| crystal | space group | theory | result | experiment |
|---|---|---|---|---|
| Cu3Te4 | No. 12 | r2SCAN+rVV10 | 400–700 nm absorption cross section per volume of a sphere in water in the small-particle limit 25 μm²/μm³; 700–1350 nm absorption cross section per volume of a sphere in water in the small-particle limit 6.5 μm²/μm³ | - |
| Gd2GeAt2 | No. 164 | r2SCAN+rVV10 | Ge 4p electron count per atom (filled states) 3.3; centroid of the occupied Ge 4p PDOS (E_VBM = 0) -1.02 eV; At 6p electron count per atom (filled states) 5.2; centroid of the occupied At 6p PDOS (E_VBM = 0) -3.03 eV | - |
| HfNbMo6 | No. 38 | r²SCAN | unscreened intraband plasma energy 6.88 eV; smallest principal Drude plasma energy ħω_p 6.63 eV; lowest plasmon energy 11.12 eV; negative of the ratio of the real to the imaginary part of the permittivity at 633 nm 0.09; solar absorptivity of the opaque material 32 %; luminous transmittance of a 10 nm thick film 15 % | - |
| V2IrC | No. 160 | r²SCAN | real part of the dielectric function at 633 nm -6.1; optical dielectric constant (imaginary part, 633 nm) 40 | - |
| Ba2TeO5 | No. 15 | r²SCAN | closest Te–O contact distance 1.89 angstrom; closest Ba–O contact distance 2.60 angstrom | - |
| silver sulphide | No. 40 | r2SCAN shifted to the HSE06 gap | a-axis refractive index at 589 nm 2.76; index of refraction along b at a wavelength of 589 nm 2.92; refractive index nc at 589 nm 2.95 | Ag2S (P21/c): refractive index 3.55 (at 589 nm) |
| Cs2CaPuI6 | No. 225 | r2SCAN+U | magnetic moment per atom 0.6 μ_B/atom | - |
| TaW | P4/nmm | r²SCAN | density of electronic states at εF 0.60 per eV per atom | - |
| Li2HgSiO4 | No. 121 | HSE | calculated band-gap energy 2.7 eV | - |
| TcSe3O4 | Pm | r2SCAN + SOC | r2SCAN-calculated gap including spin-orbit effects 0.14 eV | - |
| Ti2TaPd | No. 123 | r²SCAN | V/N 16 Å³/atom | - |
| Ca3PtSi3 | No. 12 | r²SCAN | 400–700 nm absorption cross section per volume of a sphere in water in the small-particle limit 14 μm²/μm³; 700–1350 nm absorption cross section per volume of a sphere in water in the small-particle limit 8.8 μm²/μm³ | - |
| MoFeIr6 | No. 123 | r²SCAN | shortest Ir–Ir distance 2.70 angstrom; closest Mo–Ir contact distance 2.70 angstrom; closest Fe–Ir contact distance 2.71 angstrom | - |
| LaY2ScSe4 | P2/m | r²SCAN | absolute value of the nuclear quadrupole coupling constant of scandium 1.10 MHz; frequency of the uppermost Sc NQR line 0.233 MHz | - |
| AcMgReO6 | No. 149 | r²SCAN | energy above the convex hull 12 meV/atom; cohesive energy of the solid 5.96 eV atom⁻¹; ρ_calc 7.08 g/cm3; formation energy with SOC -2.638 eV atom⁻¹ | - |
| lithium tetrabromogallate | No. 14 | r2SCAN+rVV10 shifted to the HSE06 gap | threshold energy for direct absorption of 1 per micrometer 4.74 eV; calculated absorption onset relative to the band gap 0.02 eV; threshold energy for direct absorption of 10 per micrometer 5.17 eV; direct absorption coefficient at 589 nm 0.00 per μm; theoretical maximum power conversion efficiency of a 0.5 μm thick solar cell from direct absorption 0.0 % | - |
| Co5Ir4 | No. 139 | r²SCAN | Co 3d electron count per atom (filled states) 7.6; mean energy of the filled cobalt 3d states measured from the Fermi level -2.97 eV; Ir 5d electron count per atom (filled states) 8.0; mean energy of the filled iridium 5d states measured from the Fermi level -3.57 eV | - |
| MgNi3As2 | No. 12 | r²SCAN | R(450 nm) 45 %; R(550 nm) 50 %; R(633 nm) 53 %; R(650 nm) 53 % | - |
| RbLuZnS3 | Cmcm | r2SCAN+rVV10 | band gap pressure coefficient -66.3 meV/GPa; calculated hydrostatic deformation potential of the gap (dE_g/dlnV) 2.21 eV; calculated volume deformation potential of the minimum direct band gap 1.54 eV; bulk modulus of elasticity 33.3 GPa | - |
| ordered W0.5Mo0.5O2 | No. 65 | r2SCAN+U | band gap pressure coefficient -17.9 meV/GPa; calculated hydrostatic deformation potential of the gap (dE_g/dlnV) 4.10 eV; calculated volume deformation potential of the minimum direct band gap 3.89 eV; logarithmic volume derivative of the magnetic moment 0.12; bulk modulus of elasticity 229 GPa | - |
| InSn2 | No. 139 | r²SCAN | ρλ along the worst axis 8.56 ×10⁻¹⁶ Ω m² | - |
| (H3O)Cl | R3m | r2SCAN+rVV10 | energy separation between the two highest valence bands 0.42 eV | - |
| Hf4In2CP | P-3m1 | r²SCAN | C 2p electron count per atom (filled states) 3.3; mean energy of the filled carbon 2p states measured from the Fermi level -3.49 eV; P 3p electron count per atom (filled states) 3.6; mean energy of the filled phosphorus 3p states measured from the Fermi level -4.53 eV | - |
| C19H13Br2N3O2 | No. 15 | r2SCAN+rVV10 | closest H–N contact distance 1.02 angstrom; closest C–H contact distance 1.08 angstrom; closest C–O contact distance 1.23 angstrom; closest C–N contact distance 1.33 angstrom; shortest C–C distance 1.39 angstrom; closest C–Br contact distance 1.90 angstrom | - |